Calculations on a Si atom (in H3OSi; bonded to 2 H and O, and to O of the surface) of the adsorbed product of the step O-SiH2I* + H2O → O-SiH2(OH)* + HI (earlier: SiH2I2 binds at O-H and loses I as HI) on amorphous SiO2 with 4.1 OH groups/nm² (coverage 0.69 per nm²) with r2SCAN ΔSCF on r2SCAN+rVV10 geometries (remark: not checked against measurements; one small patch, and a learned potential made the glass; the surface is metastable, as it has a lower form; the product may have lower forms) yield a binding-energy shift ΔEB of the Si 2p3/2 level from that of Si bound to 2 H and 2 I in gaseous SiH2I2 of -0.13 eV, an initial-state contribution to the Si 2p3/2 core-level shift relative to Si bonded to 2 H and 2 I in gas-phase SiH2I2 of -0.57 eV and a final-state contribution to the Si 2p3/2 core-level shift relative to Si bonded to 2 H and 2 I in gas-phase SiH2I2 of 0.44 eV.